DFT results

Compound	Space group	Case	Functional	Result
Zn6TaMg	No. 225	(111) surface plane	the study of adsorption in HSE06+D4 (starting from r2SCAN's structures)	HSE06-D4 Ead of Cl -2.26 eV; OH adsorption energy (HSE06+D4) -1.75 eV; chlorine adsorption energy minus OH adsorption energy from HSE06 with the D4 dispersion correction -0.51 eV
FeAl6	Cmcm	(111) surface	the study of adsorption in HSE06+D4 (starting from r2SCAN's structures)	HSE06-D4 Ead of Cl -1.92 eV
Cu4Ti5	No. 139	(110) surface plane	the study of adsorption in HSE06+D4 (starting from r2SCAN's structures)	HSE06-D4 Ead of Cl -3.18 eV